Simulation summary

When vacancy-assisted Zn migration in trigonal Ni2Al3 (space group P-3m1, trigonal) (on the Al sublattice, in a pair with one Al vacancy) is calculated with RPBE on r2SCAN geometries (remark: the same calculation in r2SCAN missed its lab check; an upper bound), the diffusion activation energy at constant vacancy concentration is 0.67 eV. We ran r²SCAN on vacancy-assisted Mg migration in cubic purple plague (AuAl2) (space group Fm-3m, cubic) (at an Al lattice site with a paired Al vacancy, rich limits bounded by the pure elements or by spontaneously forming vacancies, no competing compounds included) (remark: this method missed its lab check; diffusion in real samples may be far faster) and found that its Au-rich activation energy for diffusion via equilibrium vacancies is 2.24 eV and its Al-rich activation energy for diffusion via equilibrium vacancies is 2.96 eV. When an adatom of Ni on free-standing monolayer MoS2 (2H) under 4% biaxial tension is calculated with HSE06 (remark: such values missed their lab check), the transition level ε(+/0) measured from the VBM is 0.66 eV, the transition level ε(+/0) measured down from the CBM is 0.63 eV and the defect level ε(+1/0) with respect to the vacuum level is -5.49 eV. We ran HSE06 on an O vacancy near the interface of amorphous Y2O3 on amorphous SiO2 (1.7 Å into the amorphous Y2O3 from interface 1, at a site bonded to 4 Y, Fermi level at the VBM of amorphous Y2O3, against O2 molecules) (remark: one site in one model; not checked against measurements) and found that its formation energy of the +1 charge state is 2.47 eV and its formation energy of the 0 charge state is 6.35 eV. We ran HISS on Al on Hf's site near the interface of monoclinic HfO2(001) on amorphous SiO2 (0.6 Å into the monoclinic HfO2 from interface 2, at a site bonded to 7 O) (remark: one site in one model; the same calculation in HSE06 missed its lab check) and found that its 0/-1 transition energy with respect to the valence-band top of monoclinic HfO2 is 1.47 eV. When Ga migration by the vacancy mechanism in NbAl3 (space group I4/mmm) (on Al's site, paired with a vacancy of Al) is calculated with RPBE on r2SCAN geometries (remark: not checked against measurements; activation energies built on it missed their lab check), the migration energy in the (001) plane is 0.95 eV, the upper limit on the migration energy for diffusion in all three dimensions is 1.14 eV and the maximum saddle-point energy of the dopant-moving jumps, with the lowest dopant–vacancy pair as zero is 0.77 eV. When SiH2Cl coadsorbed with a pre-existing C6H6 adlayer (1.7 per nm²) on Si-terminated C54-TiSi2(111) (slab area 1.82 × 10⁻¹⁴ cm² per cell) is calculated with rev-vdW-DF2 (remark: this method missed its lab check on clean surfaces), the ΔEf (vs. SiH4(g), HCl(g), H2(g)) is -1.54 eV. We ran rev-vdW-DF2 on the reaction Ru(hfac)2(CO)2(g) + 11 Zn(C2H5)2(g) → Ru(s) + 11 Zn(g) + 25 C2H4(g) + 6 CO(g) + 12 HF(g) (hfac: hexafluoroacetylacetonate) (remark: this method missed its lab check, putting depositions too far uphill) and found that its electronic energy change of the reaction, ΔE is 23.21 eV, its Gibbs free energy of reaction at 200 °C and 1 bar partial pressure of each gas is -6.79 eV, its Gibbs free energy of reaction at 300 °C and 1 bar partial pressure of each gas is -12.57 eV and its Gibbs free energy of reaction at 400 °C and 1 bar partial pressure of each gas is -18.30 eV. We ran r2SCAN+rVV10 on isolated Zr atom on substrate-free 1T-PtS2 single layer with a cross-layer S vacancy pair on nearest-neighbour top and bottom sites (at the transition state for crossing the sheet) and found that its distortion energy of the sheet is 1.53 eV. We ran ωB97M-V/SMD//B3LYP-D4 on the SiH2(OH)-SiH3 silicon model cluster with its Si-Si bond oxidized by H2O2 + F⁻ in aqueous solution (3 extra explicit H2O, preassociated etchant at 1 mol/L, multistep oxidation) (remark: this method missed its lab check; the vibrations don't confirm a saddle) and found that its electronic energy of the first transition structure (Si–O formation accompanied by H transfer) measured from the reactants at infinite separation is 12.3 kJ/mol. We ran PBEsol ΔSCF on r2SCAN+rVV10 geometries on a surface N atom (bonded to 3 Ga, and to C of the adsorbate; level with the adsorbate-free surface's top heavy atom) beside intact adsorbed CO on bare (10-10) face of GaN (θ = 1.01 nm⁻²) (remark: its lab check passed, but had no case like this) and found that its N 1s binding energy (referenced to the vacuum level of the adsorbate-free surface, calibrated to one measured line) is 402.30 eV and its N 1s BE shift from the substrate signal is 0.22 eV. When an N atom (bonded to 3 H, and to Cu of the surface) of intact adsorbed NH3 on bare Cu(100) (coverage 0.99 per nm²) is calculated with RPBE ΔSCF on r2SCAN+rVV10 geometries, the EB(N 1s) (EF = 0, calibrated to one experimental line) is 400.15 eV. We ran r2SCAN+rVV10 on the reaction 1/2 S2(g) → S(surface) on clean Mo(211) surface after uptake of 4.1 S atoms/nm² (periodic surface cell, 0.97 nm² in area) (remark: this method missed its lab check; r2SCAN+rVV10's magnetism here may be an artefact) and found that its mean energy of reaction for building up this coverage from zero is -3.83 eV and its ΔEr averaged over the coverage interval starting at 2.1 nm⁻² and ending at this coverage is -3.85 eV. When Si–Si bond oxidation in SiF3-SiH2SiH3 (Si cluster model) by aqueous HO2⁻ (1 M etchant, +3 explicit H2O, multi-step oxidation) is calculated with r2SCAN-D4/SMD//B3LYP-D4 (remark: this method missed its lab check), the free energy of the pre-reaction complex with respect to the isolated reactants at 25 °C is 17.1 kJ/mol, the G_rel of the 1st intermediate (adduct, T = 25 °C, referenced to separated reactants) is -65.0 kJ/mol, the Gibbs free energy change from the free reactants to the second transition state (formation of the Si–O bond and 3 hydrogen transfers) at 25 °C is -18.9 kJ/mol, the G_rel of intermediate 2 (adduct, 25 °C, reference: reactants at infinite separation) is -40.3 kJ/mol, the Gibbs free energy change from the isolated reactants to transition state 3 (silicon–oxygen bond scission) at 25 °C is -38.5 kJ/mol and the Gibbs free energy of the third intermediate (adduct) relative to the separated reactants at 25 °C is -64.3 kJ/mol. When an O atom (bonded to 1 In and 3 Zn; 2.87 Å from the defect) at an O vacancy with one H 2.2 Å away (charge -1; as H on metal; the missing O was bonded to 4 Zn; the metals nearest to the vacant site are Zn at 1.6 Å, Zn at 1.6 Å, Zn at 1.9 Å, Zn at 2.3 Å and Zn at 3.4 Å) in amorphous indium-zinc oxide (1:5 In:Zn) is calculated with HSE06 on r2SCAN geometries (remark: such values missed their lab check; a learned potential made the glass; it may ionize in a larger cell; metals trap two of the electrons, and in HSE06 such forms are almost never as stable as charge +1), the ¹⁷O QCC (C_Q) is 3.09 MHz. We ran RPBE on rescaled rev-vdW-DF2 geometries on atomic fluorine incorporated interstitially just below the (100)-oriented Rh surface (weakest-bound F at 10.4 atoms/nm² (6/cell), most stable subsurface site at depth ≤ 2.15 Å, others still adsorbed) (remark: the same calculation in rev-vdW-DF2 missed its lab check on pure metals; metastable, as a structure with another adatom moved lies lower) and found that its energy relative to adsorbed F is 2.53 eV. We ran r2SCAN+rVV10 on the reaction N-H* + SiH3(NiPr2) → N-SiH3* + HNiPr2 (first ligand exchange) on 2×1-reconstructed silicon (100) surface with each dimer capped by one NH2 and one H, every NH2 at the same end along the row (simulation box cross-sectional area: 1.18 nm2) and found that its ΔE_ZPE for the forward barrier from the adsorbed state is 0.02 eV, its ΔZPE‡ relative to the separated reactants is 0.05 eV, its ΔZPE_ads (pre-reaction state) is 0.03 eV and its ZPE(separated products) − ZPE(separated reactants) is 0.03 eV. We ran PBEsol + Landauer transport on O incorporated interstitially at a (101) twin boundary (TB) in MnP-type NiSi (0.99 solute atoms/nm²) (remark: the same calculation in r2SCAN missed its lab check on pure metals' clean boundaries; a lower structure may exist; may not be converged) and found that its solute contribution to the specific grain boundary resistance is 0.59 fΩ m² and its area-specific resistance is 2.20 fΩ m². When the aqueous conversion of [WO2(C3H3O4)2(OH)]⁻ (distorted octahedral, singlet, ligand bound by 3 carboxyl O, protonated at carboxyl O ×2) to [WO(C3H2O4)(C3H3O4)(OH)2]⁻ (octahedral, singlet, ligand bound by 3 carboxyl O, protonated at carboxyl O) (balanced by liquid water; ligand, in any protonation state: malonate) is calculated with LC-ωPBE-D3(BJ)/SMD//B3LYP-D4 with no outer waters (remark: not checked against measurements), the ΔG°(25 °C) is -6.2 kJ/mol. When a nearest-neighbor Mg_Al–Ti_Al pair in aluminum nitride (AlN) (charge -1, spin 1/2, about Cs symmetry, nucleus: Ti with 4 N at 1.90 to 2.09 Å, part of the defect and with the most spin) is calculated with HSE06, the site spin magnetisation (Voronoi-cell integration) is 0.874 electrons, the s-projected spin magnetization within the atom's PAW sphere is 0.007 electrons, the PAW-sphere p spin population of the atom is 0.006 electrons and the atomic d spin population ρd (PAW sphere) is 0.825 electrons. When gaseous Mo(PhEt) (name: (ethylbenzene)molybdenum) is calculated with binary-encounter-Bethe (BEB) theory on G0W0 levels//ωB97X-D3(BJ) (remark: not checked against measurements), the electron-impact total ionization cross section (TICS) at 8 eV is 1.97 Å², the electron-impact total ionization cross section (TICS) at 10 eV is 3.94 Å², the electron-impact total ionization cross section (TICS) at 12 eV is 6.09 Å², the electron-impact total ionization cross section (TICS) at 15 eV is 9.97 Å², the electron-impact total ionization cross section (TICS) at 20 eV is 16.3 Å² and the electron-impact total ionization cross section (TICS) at 30 eV is 24.5 Å². We ran r2SCAN+rVV10 + transition-state theory with a kT/h prefactor on an O monovacancy near the interface of ZnO(11-20) capped with amorphous Al2O3 (3.8 Å into the ZnO from interface 1, total charge 0, reaction: the O vacancy + H2 → 2 H on its cations) (remark: one path at one site in one model; not checked against measurements) and found that its zero-point-corrected log10 of the reverse reaction rate in s⁻¹ at 125 °C is -5.7 and its zero-point-corrected log10 of the reverse reaction rate in s⁻¹ at 400 °C is 2.2. When the reaction Ti(N(CH3)2)2Cl2* + SiCl3* → Ti(N(CH3)2)2Cl* + SiCl4* on Si/Ti-terminated Ti5Si3(0001) is calculated with RPBE//rev-vdW-DF2 (remark: the program warned about an electronic state; the barrier may be far too high, as the path may not begin at the reactant's lowest pose; further bonds break past the saddle), the E_act vs. separately adsorbed reactants is 2.07 eV. We ran r2SCAN+rVV10 on free-standing h-BN monolayer with one B vacancy and one In adatom, at 6% biaxial tensile strain (at the transition state for crossing the sheet) and found that its out-of-plane distance from the centre plane of the sheet is 0.00 Å, its net atomic charge of In from Bader analysis is 1.61 e, its Hirshfeld magnetic moment of In is 0.00 μ_B, its total magnetic moment is 0.0 μ_B, its r_min(In–N) is 1.95 Å and its distortion energy of the sheet is 0.58 eV.